Simulation summary

BaSrPd2In2 [P-3m1] / r2SCAN / free-carrier plasma frequency: 4.40 eV / r.m.s. Fermi speed: 6.15 ×10⁵ m/s / electrical resistivity times electron MFP: 17.3 ×10⁻¹⁶ Ω m² / lowest plasma frequency ωp: 2.60 eV / max. plasma freq.: 5.07 eV / product of resistivity and electron mean free path along the most favourable axis: 13.6 ×10⁻¹⁶ Ω m²
TiMnCo2 [P4/mmm] / r2SCAN / free-carrier plasma frequency: 3.43 eV / r.m.s. Fermi speed: 5.08 ×10⁵ m/s / electrical resistivity times electron MFP: 21.9 ×10⁻¹⁶ Ω m² / lowest plasma frequency ωp: 2.93 eV / max. plasma freq.: 3.65 eV / product of resistivity and electron mean free path along the most favourable axis: 19.7 ×10⁻¹⁶ Ω m²
HfTiTa14 [Cmmm] / r2SCAN / free-carrier plasma frequency: 5.94 eV / r.m.s. Fermi speed: 4.27 ×10⁵ m/s / electrical resistivity times electron MFP: 6.50 ×10⁻¹⁶ Ω m² / lowest plasma frequency ωp: 5.12 eV / max. plasma freq.: 7.11 eV / product of resistivity and electron mean free path along the most favourable axis: 4.58 ×10⁻¹⁶ Ω m²
ZrSe [Pnma] / r2SCAN / free-carrier plasma frequency: 2.17 eV / r.m.s. Fermi speed: 3.35 ×10⁵ m/s / electrical resistivity times electron MFP: 39.7 ×10⁻¹⁶ Ω m² / lowest plasma frequency ωp: 1.62 eV / max. plasma freq.: 2.42 eV / product of resistivity and electron mean free path along the most favourable axis: 31.5 ×10⁻¹⁶ Ω m²
NiAs-type PtSn [P63/mmc] / r2SCAN / free-carrier plasma frequency: 7.44 eV / r.m.s. Fermi speed: 11.2 ×10⁵ m/s / electrical resistivity times electron MFP: 10.2 ×10⁻¹⁶ Ω m² / lowest plasma frequency ωp: 5.94 eV / max. plasma freq.: 8.09 eV / product of resistivity and electron mean free path along the most favourable axis: 8.64 ×10⁻¹⁶ Ω m²
Ca2Au3Sn [Fmmm] / r2SCAN / free-carrier plasma frequency: 4.56 eV / r.m.s. Fermi speed: 8.33 ×10⁵ m/s / electrical resistivity times electron MFP: 21.1 ×10⁻¹⁶ Ω m² / lowest plasma frequency ωp: 3.82 eV / max. plasma freq.: 5.46 eV / product of resistivity and electron mean free path along the most favourable axis: 14.1 ×10⁻¹⁶ Ω m²
PtAg2 [P-3m1] / r2SCAN / free-carrier plasma frequency: 7.11 eV / r.m.s. Fermi speed: 9.49 ×10⁵ m/s / electrical resistivity times electron MFP: 9.48 ×10⁻¹⁶ Ω m² / lowest plasma frequency ωp: 5.77 eV / max. plasma freq.: 7.69 eV / product of resistivity and electron mean free path along the most favourable axis: 7.94 ×10⁻¹⁶ Ω m²
NbSe3 [P21/m] / r2SCAN+rVV10 / free-carrier plasma frequency: 4.57 eV / r.m.s. Fermi speed: 7.56 ×10⁵ m/s / electrical resistivity times electron MFP: 20.6 ×10⁻¹⁶ Ω m² / lowest plasma frequency ωp: 1.55 eV / max. plasma freq.: 7.10 eV / product of resistivity and electron mean free path along the most favourable axis: 10.7 ×10⁻¹⁶ Ω m²
V6CuAl5 [Immm] / r2SCAN / free-carrier plasma frequency: 2.87 eV / r.m.s. Fermi speed: 4.12 ×10⁵ m/s / electrical resistivity times electron MFP: 26.1 ×10⁻¹⁶ Ω m² / lowest plasma frequency ωp: 2.46 eV / max. plasma freq.: 3.46 eV / product of resistivity and electron mean free path along the most favourable axis: 19.0 ×10⁻¹⁶ Ω m²
V4GaC2P [P-6m2] / r2SCAN / free-carrier plasma frequency: 3.15 eV / r.m.s. Fermi speed: 2.92 ×10⁵ m/s / electrical resistivity times electron MFP: 16.3 ×10⁻¹⁶ Ω m² / lowest plasma frequency ωp: 1.92 eV / max. plasma freq.: 3.61 eV / product of resistivity and electron mean free path along the most favourable axis: 12.7 ×10⁻¹⁶ Ω m²
Ba6ZnIn5 [Cmmm] / r2SCAN / free-carrier plasma frequency: 3.43 eV / r.m.s. Fermi speed: 4.82 ×10⁵ m/s / electrical resistivity times electron MFP: 22.9 ×10⁻¹⁶ Ω m² / lowest plasma frequency ωp: 3.27 eV / max. plasma freq.: 3.55 eV / product of resistivity and electron mean free path along the most favourable axis: 20.7 ×10⁻¹⁶ Ω m²
La2PdPt3Al4 [P-4m2] / r2SCAN / free-carrier plasma frequency: 4.04 eV / r.m.s. Fermi speed: 4.13 ×10⁵ m/s / electrical resistivity times electron MFP: 13.5 ×10⁻¹⁶ Ω m² / lowest plasma frequency ωp: 2.35 eV / max. plasma freq.: 4.67 eV / product of resistivity and electron mean free path along the most favourable axis: 10.1 ×10⁻¹⁶ Ω m²
Ni4IrPt3 [C2/m] / r2SCAN / free-carrier plasma frequency: 5.57 eV / r.m.s. Fermi speed: 3.98 ×10⁵ m/s / electrical resistivity times electron MFP: 7.82 ×10⁻¹⁶ Ω m² / lowest plasma frequency ωp: 5.36 eV / max. plasma freq.: 5.69 eV / product of resistivity and electron mean free path along the most favourable axis: 7.56 ×10⁻¹⁶ Ω m²
Pt3Al [P4/mbm] / r2SCAN / free-carrier plasma frequency: 3.82 eV / r.m.s. Fermi speed: 3.94 ×10⁵ m/s / electrical resistivity times electron MFP: 14.4 ×10⁻¹⁶ Ω m² / lowest plasma frequency ωp: 3.32 eV / max. plasma freq.: 4.04 eV / product of resistivity and electron mean free path along the most favourable axis: 12.9 ×10⁻¹⁶ Ω m²
Hf5FeCo4 [P4/mmm] / r2SCAN / free-carrier plasma frequency: 4.17 eV / r.m.s. Fermi speed: 5.04 ×10⁵ m/s / electrical resistivity times electron MFP: 14.8 ×10⁻¹⁶ Ω m² / lowest plasma frequency ωp: 3.97 eV / max. plasma freq.: 4.27 eV / product of resistivity and electron mean free path along the most favourable axis: 14.0 ×10⁻¹⁶ Ω m²
Y4Pt2Zn5 [P2/m] / r2SCAN / free-carrier plasma frequency: 3.78 eV / r.m.s. Fermi speed: 4.36 ×10⁵ m/s / electrical resistivity times electron MFP: 16.4 ×10⁻¹⁶ Ω m² / lowest plasma frequency ωp: 3.27 eV / max. plasma freq.: 4.37 eV / product of resistivity and electron mean free path along the most favourable axis: 13.0 ×10⁻¹⁶ Ω m²